Simulation summary

Task: estimate the HSE06+D3 result for triclinic C8H8N18O8 [P-1] (ε_biax = +2% in the (001) plane, all other strains zero).
Answer: calculated min. direct gap 3.032 eV, strain energy 0.499 meV/atom and average in-plane stress (tensile positive) 0.824 GPa

Task: estimate the SOGGA11-X result for hexagonal CsClF2 [P63/mmc].
Answer: calculated min. direct gap 8.012 eV

Task: estimate the MN15 result for triclinic C12H14Cl4N4O2Pt [P-1] (at 6 GPa).
Answer: calculated min. direct gap 4.540 eV

Q: What does HISS give for Mg2V2O7 [P-1] (-1% uniaxial strain along [010]) (remark: doubtful: the cell isn't fully relaxed)?
A: The calculated min. direct gap is 5.379 eV, the hole effective mass m_h* harmonically averaged over directions is 2.854 m0, the strain energy is 0.457 meV/atom and the axial stress under uniaxial loading (tensile positive) is -1.097 GPa.